ωB97M-V/SMD//B3LYP-D4 with 12 explicit outer waters run on [Sn(NH3)2(H2O)2]²⁺(aq), singlet, see-saw structure finished: total intrinsic atomic orbital charge on the outer waters = 0.38 e
rev-vdW-DF2 in Quantum ESPRESSO on VASP's geometries run on WSSe/WSe2 heterobilayer with AbA BaB stacking (WSSe on top, Se-W-S from bottom to top), stacking written from the bottom layer up, anion sites capitalized, lattice mismatch fully accommodated by strain (remark: not checked against measurements; a Janus layer's step is sensitive to this code's pseudopotentials) finished: electrostatic potential step (vacuum above minus below) = -640.4 mV
scalar-relativistic r²SCAN run on gold–thallium neutral-atom pair in isolation, most stable electronic state found within the spin-unrestricted approach (remark: spin-contaminated, so the true ground state's may differ) finished: net number of unpaired spins (0.5 Å apart) = 0.00
DD-RSH-CAM run on ordered In0.125Al0.875N in No. 8, Bi atom occupying an In lattice site, alloy with an ordered atomic arrangement (remark: spin-orbit coupling matters here, and is left out) finished: transition level above valence band (+2/+1) = 2.59 eV, transition level below conduction band (+2/+1) = 2.63 eV, transition level above valence band (+1/0) = 3.31 eV, transition level below conduction band (+1/0) = 1.91 eV
optB88-vdW//rev-vdW-DF2 run on cyclopentadienyl overlayer on TaSi2(10-12) (Si-terminated), A = 2.04 nm² (remark: not checked against measurements) finished: mean formation energy per adsorbate (0.5 per nm², against CH4(g) and H2(g)) = 5.19 eV, mean formation energy per adsorbate (1.0 per nm², against CH4(g) and H2(g)) = 5.21 eV, mean formation energy per adsorbate (1.5 per nm², against CH4(g) and H2(g)) = 5.31 eV, mean formation energy per adsorbate (2.0 per nm², against CH4(g) and H2(g)) = 5.36 eV, mean formation energy per adsorbate (2.9 per nm², against CH4(g) and H2(g)) = 5.43 eV, mean formation energy per adsorbate (3.4 per nm², against CH4(g) and H2(g)) = 5.46 eV
PBE0-D3(BJ)//ωB97X-D3(BJ) run on electron-impact fragmentation of C2HF5 gas into the cation CHF2CF2⁺ and the atomic anion F⁻, parent molecule: pentafluoroethane (remark: not checked against measurements) finished: thermochemical threshold energy at 0 K = 10.94 eV
G₀W₀@r²SCAN + r²SCAN+rVV10 relaxation energies run on cubic AlSb, As atom occupying an Al lattice site (remark: spin-orbit coupling matters here, and is left out; not converged with the cell's size; not checked against measurements) finished: transition level above valence band (+1/0) = 0.76 eV
ωB97M-V//ωB97X-D3(BJ) run on gas-phase H-loss channel [GeH3(SH)]⁺ → [GeH2(SH)]⁺ + H (remark: not checked against measurements) finished: dissociation energy at 0 K = 1.32 eV
DFT (r2SCAN) run on amorphous InGaZnO4 of low density (4.75 g/cm³), O atom (bonded to 1 In and 2 Ga; 3.09 Å from the defect) at an O vacancy holding one H (charge -1; as H on metal; the missing O was bonded to 1 Ga and 3 Zn; nearest metals Ga at 1.7 Å, Zn at 1.8 Å, Zn at 2.1 Å, Ga at 3.7 Å and In at 3.7 Å) (remark: such values missed their lab check; a learned potential made the glass; it may ionize in a larger cell; metals trap two of the electrons, and in HSE06 such forms are almost never as stable as charge +1) finished: quadrupole coupling C_Q of ¹⁷O = 4.54 MHz, field-gradient asymmetry η = 0.38
hybrid DFT (HSE06) run on W on B's site in free-standing monolayer h-BN (remark: such sites, shapes and spins missed their lab check) finished: net spin moment (charge +2) = 1 μB, distance from the W atom to its nearest neighbour, N (charge +2) = 1.81 Å, Bader charge of the W atom (charge +2) = 2.17 e, net spin moment (charge +1) = 2 μB, distance from the W atom to its nearest neighbour, N (charge +1) = 1.86 Å, Bader charge of the W atom (charge +1) = 1.89 e
ωB97M-V//ωB97X-D3(BJ) run on gas-phase dissociation Zr(CH2tBu)Cl3⁻ → ZrCl3 + CH2tBu⁻ (remark: not checked against measurements) finished: dissociation energy at 0 K = 4.08 eV
harmonic transition-state theory on optB88-vdW//rev-vdW-DF2 run on the reaction Co(PF2)(PF3)* → Co(PF2)* + PF3* on Al/Co-terminated CoAl(110) (remark: the same calculation in rev-vdW-DF2 missed its lab check on barriers; the saddle has no imaginary mode on a rigid slab; an earlier saddle may be higher) finished: log10 of the forward rate constant in s⁻¹ (200 °C) = 10.5, log10 of the forward rate constant in s⁻¹ (300 °C) = 10.8, log10 of the forward rate constant in s⁻¹ (400 °C) = 11.1, log10 of the backward rate constant in s⁻¹ (300 °C, per site at unit coverages) = 10.5
DFT (PBEsol) run on monoclinic (P21/c) ZrO2 with Se on 6.25% of the anion sites, Zr32O60Se4 supercell, cell shape and volume relaxed to zero stress (remark: not checked against measurements) finished: mean optical permittivity = 6.20
r²SCAN+rVV10 run on antipolar orthorhombic (Pbca) HfO2 with In on 12.5% of the cation sites and compensating vacancies on 3.12% of the O sites, stress-free, one quasi-random Hf28In4O62 cell (remark: not checked against measurements) finished: shortest edge of the pseudocubic cell = 5.033 Å, middle edge of the pseudocubic cell = 5.047 Å, longest edge of the pseudocubic cell = 5.229 Å
DFT (r2SCAN) run on initially bare monoclinic HfO2(-111), then modified (O replaced by 2 Cl: 0.8 per nm²), recoil ejection of Cl from the surface, Cl recoil perpendicular to and away from the surface, site 0.20 Å below the outermost atom, 2 Cl–Hf surface bonds, cell area 1.31 nm², 0 K (remark: on a coarse k-mesh that may miss the band edges) finished: calculated band gap of the slab (before the kick) = 4.55 eV
PBEsol ΔSCF on HSE06 geometries run on SiO2/Si(111), O atom (bonded to 2 Si at 1.60 to 1.65 Å with an angle of 151°; 3.9 Å from the defect's centre; 0.9 Å into the amorphous SiO2 from the interface) at a Si dangling bond (backed by three Si, a centre of the Pb family) (charge 0; spin moment 1 μB; 0.8 Å into the Si from the interface) in a stack (remark: atoms' shifts narrowly missed their lab check; one small model of the interface) finished: initial-state part of the O 1s shift (relative to the mean line inside the amorphous SiO2 without the defect) = 0.12 eV, final-state (screening) part of the O 1s shift (relative to the mean line inside the amorphous SiO2 without the defect) = -1.05 eV
RPBE//PBE0-D3(BJ) run on gas-phase reaction Ta(CH3O)5 → Ta(CH3O)3(HCHO) + CH3OH (remark: the same calculation in ωB97M-V missed its lab check on main-group barriers) finished: activation enthalpy at 298 K (one step) = 176.9 kJ/mol
HSE06 (partly with r²SCAN force constants) + T-matrix and Boltzmann transport run on zinc-blende GaP, Zn atom occupying a Ga lattice site, [defect] = 1×10²⁰ cm⁻³, q = -1, ignoring scattering from mobile carriers (remark: the same calculation in r2SCAN missed its lab check on dopants that give free carriers; the defect's scattering is probably a little low) finished: lattice thermal conductivity at 200 K = 150 W/(m K), lattice thermal conductivity at 400 K = 69.3 W/(m K), lattice thermal conductivity at 600 K = 43.3 W/(m K)
r²SCAN+rVV10//rev-vdW-DF2 run on reaction MoCp(CO)2(NO)(g) + 3 NH3(g) → Mo(s) + 4 HCN(g) + 3 CO(g) + 5 H2(g) (remark: this method missed its lab check, putting depositions too far uphill) finished: electronic reaction energy = 10.12 eV, reaction free energy with each gas at 1 bar (200 °C) = 3.35 eV, reaction free energy with each gas at 1 bar (300 °C) = 2.23 eV, reaction free energy with each gas at 1 bar (400 °C) = 1.10 eV
ωB97X-D3(BJ) run on initial complex formed between RhCl(CO)2 and Si2H6 in the gas phase before the oxidative-addition step that yields Rh(SiH3)2Cl(CO)2, spin singlet finished: Si-Si distance (bond that the reaction breaks) = 2.33 Å, Si-Si Mayer bond order (bond that the reaction breaks) = 0.90, Rh-Si distance (shorter bond that the reaction forms) = 2.50 Å, Rh-Si Mayer bond order (shorter bond that the reaction forms) = 0.44, Rh-Si distance (longer bond that the reaction forms) = 3.15 Å, Rh-Si Mayer bond order (longer bond that the reaction forms) = 0.09
B2GP-PLYP-D3(BJ)//ωB97X-D3(BJ) run on gaseous GeMeBr3, name: tribromo(methyl)germane (remark: not checked against measurements) finished: vertical ionization energy = 10.35 eV, adiabatic ionization energy = 9.89 eV, vertical electron affinity = 0.29 eV, adiabatic electron affinity = 1.53 eV, anion vertical detachment energy = 2.95 eV
ωB97X-D3(BJ) run on gaseous Al(SH), name: (sulfanyl)aluminium finished: harmonic wavenumber (mode 1 of 3 in ascending order) = 441 cm-1, harmonic wavenumber (mode 2 of 3 in ascending order) = 511 cm-1, harmonic wavenumber (mode 3 of 3 in ascending order) = 2719 cm-1
r²SCAN+rVV10 run on wurtzite-structure AlN containing 16.7 at.% calcium and 16.7 at.% silicon relative to total cations, (0001) film, biaxial strain ε = -1%, one quasi-random cation arrangement in an Al32Ca8Si8N48 cell (remark: not checked against measurements) finished: static permittivity perpendicular to c (at fixed strain) = 8.91, static permittivity along c (at fixed strain) = 10.95
r²SCAN with semicore states run on amorphous In-Ga-Zn oxide (In:Ga:Zn = 2:1:1), In atom (bonded to 6 O at 2.10 to 2.23 Å), defect-free, quenched sample 4 (remark: such values missed their lab check, which had only other elements; a learned potential made the glass; the sign means little, as η is near 1) finished: quadrupole coupling C_Q of ¹¹⁵In = -110 MHz